{"formula": "glassy Ga2O3", "case": "O atom (neighbours Ga at 1.80 Å (which has 4 O), Ga at 1.83 Å (4 O), Ga at 1.92 Å (5 O)), sample 5, generated by quenching, no defect introduced", "xc": "r2SCAN", "remark": "not checked against measurements; a learned potential made the glass", "initial-state O 1s core-level binding energy shift relative to the O average in the defect-free film [eV]": 0.34}
{"formula": "a-Ga-Zn-O (cation ratio Ga:Zn = 2:1)", "case": "O atom (neighbours Ga at 1.86 Å (which has 4 O), Ga at 1.87 Å (4 O), Ga at 1.92 Å (4 O); 3.98 Å from the defect) at an O vacancy holding one H (charge +1; as H on metal; the missing O was bonded to 2 Ga and 1 Zn; nearest metals Ga at 1.7 Å, Zn at 2.0 Å, Ga at 2.5 Å, Zn at 2.9 Å and Ga at 3.1 Å)", "xc": "r2SCAN", "remark": "not checked against measurements; a learned potential made the glass; includes a lasting rearrangement of the glass; without the cell's charged background, about 0.2 eV higher per unit of positive charge; with the core hole its sign may differ", "initial-state O 1s core-level binding energy shift relative to the O average in the defect-free film [eV]": 0.39, "ΔEB(O 1s, initial state) with respect to the same site in the defect-free cell [eV]": 0.74}
{"formula": "amorphous indium gallium zinc oxide with an atomic ratio of In:Ga:Zn = 2:1:3", "case": "O atom (bonded to 2 In, 1 Ga and 1 Zn; 2.83 Å from the defect) at an O vacancy holding one H (charge +1; as H on metal; the missing O was bonded to 3 In; nearest metals In at 2.1 Å, In at 2.2 Å, In at 2.6 Å, Ga at 2.7 Å and Ga at 3.2 Å)", "xc": "r2SCAN", "remark": "not checked against measurements; a learned potential made the glass; without the cell's charged background, about 0.2 eV higher per unit of positive charge; with the core hole its sign may differ", "initial-state O 1s core-level binding energy shift relative to the O average in the defect-free film [eV]": 0.05, "ΔEB(O 1s, initial state) with respect to the same site in the defect-free cell [eV]": 0.29}
{"formula": "a-In-Ga-O (cation ratio In:Ga = 2:1)", "case": "O atom (bonded to 2 In and 1 Ga; to 3 In and 1 Ga without the defect; 2.88 Å from the defect) at an O vacancy holding two H (charge 0; as two H on metals; the missing O was bonded to 2 In and 1 Ga; nearest metals Ga at 1.9 Å, In at 2.0 Å, In at 2.1 Å, In at 3.4 Å and In at 3.8 Å)", "xc": "r2SCAN", "remark": "not checked against measurements; a learned potential made the glass; the structure isn't a minimum in HSE06; includes a lasting rearrangement of the glass; with the core hole its sign may differ", "initial-state O 1s core-level binding energy shift relative to the O average in the defect-free film [eV]": -0.25, "ΔEB(O 1s, initial state) with respect to the same site in the defect-free cell [eV]": -0.75}
{"formula": "a-In-Zn-O (cation ratio In:Zn = 2:1)", "case": "O atom (bonded to 3 In and 1 Zn; 2.63 Å from the defect) at an O vacancy holding one H (charge +1; as H on metal; the missing O was bonded to 4 In and 1 Zn; nearest metals Zn at 2.1 Å, In at 2.3 Å, In at 2.3 Å, In at 2.5 Å and In at 2.7 Å)", "xc": "r2SCAN", "remark": "not checked against measurements; a learned potential made the glass; without the cell's charged background, about 0.2 eV higher per unit of positive charge; with the core hole its sign may differ", "initial-state O 1s core-level binding energy shift relative to the O average in the defect-free film [eV]": 0.47, "ΔEB(O 1s, initial state) with respect to the same site in the defect-free cell [eV]": 0.29}
{"formula": "amorphous InGaZnO4 cooled from the melt at 3 K/ps", "case": "O atom (of a hydroxyl; neighbours Zn at 1.90 Å (which has 4 O), Zn at 1.95 Å (4 O), Zn at 2.03 Å (5 O); H at 1.032 Å; 1.03 Å from the defect) at interstitial H (charge +1; as a hydroxyl; nearest metals Zn at 2.3 Å, Zn at 2.4 Å, Zn at 2.5 Å, Ga at 2.6 Å and In at 2.9 Å)", "xc": "r2SCAN", "remark": "not checked against measurements; a learned potential made the glass; includes a lasting rearrangement of the glass; without the cell's charged background, about 0.2 eV higher per unit of positive charge; with the core hole its sign may differ", "initial-state O 1s core-level binding energy shift relative to the O average in the defect-free film [eV]": 0.60, "ΔEB(O 1s, initial state) with respect to the same site in the defect-free cell [eV]": 0.97}
{"formula": "amorphous indium gallium zinc oxide with an atomic ratio of In:Ga:Zn = 1:4:1", "case": "O atom (bonded to 1 In and 2 Ga; 2.71 Å from the defect) at an O vacancy holding one H (charge -1; as H on metal; the missing O was bonded to 3 Ga; nearest metals Ga at 1.6 Å, Ga at 1.7 Å, Ga at 2.1 Å, Ga at 3.4 Å and Ga at 3.5 Å)", "xc": "r2SCAN", "remark": "not checked against measurements; a learned potential made the glass; metals trap two of the electrons, and in HSE06 such forms are almost never as stable as charge +1; without the cell's charged background, about 0.2 eV higher per unit of positive charge; with the core hole its sign may differ", "initial-state O 1s core-level binding energy shift relative to the O average in the defect-free film [eV]": 0.27, "ΔEB(O 1s, initial state) with respect to the same site in the defect-free cell [eV]": 0.03}
{"formula": "amorphous indium gallium zinc oxide with an atomic ratio of In:Ga:Zn = 2:3:1", "case": "O atom (bonded to 1 In and 2 Ga; to 2 In and 1 Ga without the defect; 3.95 Å from the defect) at an O vacancy holding one H (charge +1; as H on metal; the missing O was bonded to 1 In, 2 Ga and 1 Zn; nearest metals Ga at 2.0 Å, Zn at 2.1 Å, In at 2.3 Å, Ga at 2.4 Å and Ga at 3.4 Å)", "xc": "r2SCAN", "remark": "not checked against measurements; a learned potential made the glass; includes a lasting rearrangement of the glass; without the cell's charged background, about 0.2 eV higher per unit of positive charge; with the core hole its sign may differ", "initial-state O 1s core-level binding energy shift relative to the O average in the defect-free film [eV]": -0.28, "ΔEB(O 1s, initial state) with respect to the same site in the defect-free cell [eV]": 0.23}
{"formula": "glassy In2O3", "case": "O atom (bonded to 4 In; 2.97 Å from the defect) at an O vacancy (charge +2; the missing O was bonded to 4 In; nearest metals In at 2.2 Å, In at 2.6 Å, In at 2.7 Å, In at 2.8 Å and In at 3.6 Å)", "xc": "r2SCAN", "remark": "not checked against measurements; a learned potential made the glass; includes a lasting rearrangement of the glass; without the cell's charged background, about 0.2 eV higher per unit of positive charge; with the core hole its sign may differ", "initial-state O 1s core-level binding energy shift relative to the O average in the defect-free film [eV]": -0.03, "ΔEB(O 1s, initial state) with respect to the same site in the defect-free cell [eV]": 0.08}
{"formula": "a-In-Ga-O (cation ratio In:Ga = 3:1)", "case": "O atom (bonded to 3 In and 1 Ga; 3.91 Å from the defect) at interstitial H (charge +1; as a hydroxyl; nearest metals In at 2.6 Å, Ga at 2.6 Å, Ga at 2.7 Å, In at 2.9 Å and In at 2.9 Å)", "xc": "r2SCAN", "remark": "not checked against measurements; a learned potential made the glass; without the cell's charged background, about 0.2 eV higher per unit of positive charge; with the core hole its sign may differ", "initial-state O 1s core-level binding energy shift relative to the O average in the defect-free film [eV]": -0.14, "ΔEB(O 1s, initial state) with respect to the same site in the defect-free cell [eV]": 0.11}
{"formula": "a-In-Ga-O (cation ratio In:Ga = 1:5)", "case": "O atom (bonded to 1 In and 3 Ga; to 1 In and 2 Ga without the defect; 2.65 Å from the defect) at interstitial H (charge -1; as a hydroxyl; nearest metals Ga at 2.6 Å, Ga at 2.7 Å, Ga at 2.8 Å, Ga at 2.9 Å and Ga at 3.0 Å)", "xc": "r2SCAN", "remark": "not checked against measurements; a learned potential made the glass; metals trap two of the electrons, and in HSE06 such forms are almost never as stable as charge +1; includes a lasting rearrangement of the glass; without the cell's charged background, about 0.2 eV higher per unit of positive charge; with the core hole its sign may differ", "initial-state O 1s core-level binding energy shift relative to the O average in the defect-free film [eV]": 0.32, "ΔEB(O 1s, initial state) with respect to the same site in the defect-free cell [eV]": 0.46}
{"formula": "amorphous indium gallium zinc oxide with an atomic ratio of In:Ga:Zn = 2:1:1", "case": "O atom (bonded to 2 In, 1 Ga and 1 Zn; 2.76 Å from the defect) at an O vacancy (charge 0; the missing O was bonded to 1 In and 2 Ga; nearest metals Ga at 1.1 Å, Ga at 1.7 Å, In at 2.6 Å, In at 3.0 Å and Zn at 3.3 Å)", "xc": "r2SCAN", "remark": "not checked against measurements; a learned potential made the glass; with the core hole its sign may differ", "initial-state O 1s core-level binding energy shift relative to the O average in the defect-free film [eV]": -0.15, "ΔEB(O 1s, initial state) with respect to the same site in the defect-free cell [eV]": 0.03}
{"formula": "a-Ga-Zn-O (cation ratio Ga:Zn = 1:5)", "case": "O atom (bonded to 2 Ga and 1 Zn; 2.98 Å from the defect) at an O vacancy holding one H (charge +1; as H on metal; the missing O was bonded to 1 Ga and 3 Zn; nearest metals Ga at 1.8 Å, Zn at 2.0 Å, Zn at 2.5 Å, Zn at 2.7 Å and Ga at 3.2 Å)", "xc": "r2SCAN", "remark": "not checked against measurements; a learned potential made the glass; without the cell's charged background, about 0.2 eV higher per unit of positive charge; with the core hole its sign may differ", "initial-state O 1s core-level binding energy shift relative to the O average in the defect-free film [eV]": 0.12, "ΔEB(O 1s, initial state) with respect to the same site in the defect-free cell [eV]": 0.02}
{"formula": "amorphous In-Ga-Zn oxide (In:Ga:Zn = 4:1:1)", "case": "O atom (bonded to 3 In; 3.05 Å from the defect) at an O vacancy (charge 0; the missing O was bonded to 3 In; nearest metals In at 1.7 Å, In at 2.1 Å, In at 2.5 Å, In at 3.1 Å and In at 3.1 Å)", "xc": "r2SCAN", "remark": "not checked against measurements; a learned potential made the glass; it may ionize in a larger cell; with the core hole its sign may differ", "initial-state O 1s core-level binding energy shift relative to the O average in the defect-free film [eV]": -0.40, "ΔEB(O 1s, initial state) with respect to the same site in the defect-free cell [eV]": -0.05}
{"formula": "amorphous In-Ga-Zn oxide (In:Ga:Zn = 5:1:3)", "case": "O atom (bonded to 3 In and 1 Zn; 3.79 Å from the defect) at interstitial H (charge -1; as H on metal; nearest metals In at 1.8 Å, In at 2.0 Å, Zn at 2.5 Å, Zn at 2.7 Å and In at 2.9 Å)", "xc": "r2SCAN", "remark": "not checked against measurements; a learned potential made the glass; usually not the lowest form at this charge; without the cell's charged background, about 0.2 eV higher per unit of positive charge; with the core hole its sign may differ", "initial-state O 1s core-level binding energy shift relative to the O average in the defect-free film [eV]": -0.24, "ΔEB(O 1s, initial state) with respect to the same site in the defect-free cell [eV]": 0.14}
{"formula": "amorphous In-Ga-Zn oxide (In:Ga:Zn = 5:1:6)", "case": "O atom (bonded to 1 In, 1 Ga and 2 Zn; to 1 In and 3 Zn without the defect; 2.80 Å from the defect) at interstitial H (charge -1; as a hydroxyl; nearest metals Zn at 2.4 Å, Zn at 2.4 Å, Zn at 2.4 Å, Ga at 2.6 Å and In at 2.7 Å)", "xc": "r2SCAN", "remark": "not checked against measurements; a learned potential made the glass; it may ionize in a larger cell; metals trap two of the electrons, and in HSE06 such forms are almost never as stable as charge +1; includes a lasting rearrangement of the glass; without the cell's charged background, about 0.2 eV higher per unit of positive charge; with the core hole its sign may differ", "initial-state O 1s core-level binding energy shift relative to the O average in the defect-free film [eV]": -0.10, "ΔEB(O 1s, initial state) with respect to the same site in the defect-free cell [eV]": 0.52}
{"formula": "amorphous In-Zn oxide (In:Zn = 1:2)", "case": "O atom (bonded to 2 In and 2 Zn; 3.51 Å from the defect) at an O vacancy (charge 0; the missing O was bonded to 1 In and 3 Zn; nearest metals Zn at 1.6 Å, In at 1.6 Å, Zn at 2.2 Å, Zn at 2.8 Å and In at 3.3 Å)", "xc": "r2SCAN", "remark": "not checked against measurements; a learned potential made the glass; it may ionize in a larger cell; with the core hole its sign may differ", "initial-state O 1s core-level binding energy shift relative to the O average in the defect-free film [eV]": 0.44, "ΔEB(O 1s, initial state) with respect to the same site in the defect-free cell [eV]": 0.06}
{"formula": "amorphous Ga-Zn oxide (Ga:Zn = 5:1)", "case": "O atom (bonded to 2 Ga and 1 Zn; 2.68 Å from the defect) at interstitial H (charge -1; as a hydroxyl; nearest metals Ga at 2.4 Å, Ga at 2.6 Å, Zn at 2.6 Å, Ga at 2.7 Å and Zn at 2.9 Å)", "xc": "r2SCAN", "remark": "not checked against measurements; a learned potential made the glass; metals trap two of the electrons; includes a lasting rearrangement of the glass; without the cell's charged background, about 0.2 eV higher per unit of positive charge; with the core hole its sign may differ", "initial-state O 1s core-level binding energy shift relative to the O average in the defect-free film [eV]": 0.30, "ΔEB(O 1s, initial state) with respect to the same site in the defect-free cell [eV]": 0.05}
{"formula": "amorphous In-Ga-Zn oxide (In:Ga:Zn = 1:3:2)", "case": "O atom (bonded to 2 In and 1 Ga; 3.83 Å from the defect) at an O vacancy (charge +2; the missing O was bonded to 1 In, 1 Ga and 2 Zn; nearest metals Ga at 2.0 Å, Zn at 2.1 Å, Zn at 2.5 Å, In at 2.7 Å and Ga at 3.5 Å)", "xc": "r2SCAN", "remark": "not checked against measurements; a learned potential made the glass; includes a lasting rearrangement of the glass; without the cell's charged background, about 0.2 eV higher per unit of positive charge; with the core hole its sign may differ", "initial-state O 1s core-level binding energy shift relative to the O average in the defect-free film [eV]": -0.06, "ΔEB(O 1s, initial state) with respect to the same site in the defect-free cell [eV]": 0.08}
{"formula": "amorphous indium gallium zinc oxide with an atomic ratio of In:Ga:Zn = 10:1:1", "case": "O atom (neighbours In at 2.05 Å (which has 5 O), In at 2.15 Å (6 O), In at 2.22 Å (6 O); 2.71 Å from the defect) at interstitial H (charge -1; as H on metal; nearest metals In at 1.8 Å, Zn at 2.2 Å, In at 2.8 Å, In at 3.2 Å and In at 3.2 Å)", "xc": "r2SCAN", "remark": "not checked against measurements; a learned potential made the glass; usually not the lowest form at this charge; includes a lasting rearrangement of the glass; without the cell's charged background, about 0.2 eV higher per unit of positive charge; with the core hole its sign may differ", "initial-state O 1s core-level binding energy shift relative to the O average in the defect-free film [eV]": -0.56, "ΔEB(O 1s, initial state) with respect to the same site in the defect-free cell [eV]": -0.68}
{"formula": "amorphous indium gallium zinc oxide with an atomic ratio of In:Ga:Zn = 3:1:1", "case": "O atom (bonded to 3 In and 1 Ga; 3.91 Å from the defect) at interstitial H (charge -1; as H on metal; nearest metals In at 1.7 Å, Ga at 2.4 Å, Ga at 2.9 Å, In at 2.9 Å and In at 3.2 Å)", "xc": "r2SCAN", "remark": "not checked against measurements; a learned potential made the glass; usually not the lowest form at this charge; without the cell's charged background, about 0.2 eV higher per unit of positive charge; with the core hole its sign may differ", "initial-state O 1s core-level binding energy shift relative to the O average in the defect-free film [eV]": 0.09, "ΔEB(O 1s, initial state) with respect to the same site in the defect-free cell [eV]": 0.03}
{"formula": "amorphous In-Ga-Zn oxide (In:Ga:Zn = 3:2:1)", "case": "O atom (bonded to 1 In, 1 Ga and 1 Zn; 3.02 Å from the defect) at interstitial H (charge +1; as a hydroxyl; nearest metals Ga at 2.4 Å, Ga at 2.6 Å, Ga at 2.6 Å, In at 2.6 Å and In at 2.9 Å)", "xc": "r2SCAN", "remark": "not checked against measurements; a learned potential made the glass; without the cell's charged background, about 0.2 eV higher per unit of positive charge; with the core hole its sign may differ", "initial-state O 1s core-level binding energy shift relative to the O average in the defect-free film [eV]": -0.03, "ΔEB(O 1s, initial state) with respect to the same site in the defect-free cell [eV]": 0.15}
{"formula": "a-In-Ga-O (cation ratio In:Ga = 1:2)", "case": "O atom (bonded to 1 In and 2 Ga; 3.40 Å from the defect) at an O vacancy holding one H (charge -1; as H on metal; the missing O was bonded to 1 In and 2 Ga; nearest metals Ga at 1.6 Å, In at 1.7 Å, Ga at 2.1 Å, Ga at 3.2 Å and Ga at 3.8 Å)", "xc": "r2SCAN", "remark": "not checked against measurements; a learned potential made the glass; metals trap two of the electrons, and in HSE06 such forms are almost never as stable as charge +1; without the cell's charged background, about 0.2 eV higher per unit of positive charge; with the core hole its sign may differ", "initial-state O 1s core-level binding energy shift relative to the O average in the defect-free film [eV]": 0.07, "ΔEB(O 1s, initial state) with respect to the same site in the defect-free cell [eV]": -0.19}
{"formula": "amorphous In-Ga-Zn oxide (In:Ga:Zn = 1:3:6)", "case": "O atom (bonded to 1 Ga and 3 Zn; 3.21 Å from the defect) at an O vacancy holding one H (charge -1; as H on metal; the missing O was bonded to 1 In, 1 Ga and 2 Zn; nearest metals Zn at 1.9 Å, Zn at 2.0 Å, Ga at 2.0 Å, In at 2.2 Å and Zn at 2.8 Å)", "xc": "r2SCAN", "remark": "not checked against measurements; a learned potential made the glass; it may ionize in a larger cell; metals trap two of the electrons, and in HSE06 such forms are almost never as stable as charge +1; without the cell's charged background, about 0.2 eV higher per unit of positive charge; with the core hole its sign may differ", "initial-state O 1s core-level binding energy shift relative to the O average in the defect-free film [eV]": 0.43, "ΔEB(O 1s, initial state) with respect to the same site in the defect-free cell [eV]": 0.13}